Computed values

Task: estimate the hybrid DFT (HSE06) result for BiSnIrO<sub>6</sub> in P-31c.
Answer: largest magnitude of the magnetisation integrated over one Ir-centred atomic sphere 0.89 Bohr magnetons and largest magnitude of the magnetisation integrated over one O-centred atomic sphere 0.11 Bohr magnetons

Q: What does r²SCAN+U give for Fe<sub>2</sub>OCl<sub>2</sub> in Fddd?
A: The electron effective mass is 1.90 mₑ.

Task: estimate the r²SCAN shifted to the HSE06 gap result for ZnMnS<sub>2</sub> in R3m.
Answer: n(E ⊥ c) at 589 nm 2.43 and refractive index n<sub>c</sub> at 589 nm 2.39

Task: estimate the hybrid DFT (HSE06) result for α′H-Ca2SiO4 in Pnma.
Answer: calculated min. direct gap 6.19 eV and calculated E<sub>g</sub> (with SOC) 6.19 eV